DFT results

formula  system  theory  shortest Si(adsorbate)-Rh(surface) bond length [Å]
SiH₂Cl₂ on clean Rh(111)  coverage 1.01 per nm², reacted: split into SiCl2 (on Rh) and 2 × H (on Rh), 2 Si-H bonds opened  rev-vdW-DF2  2.28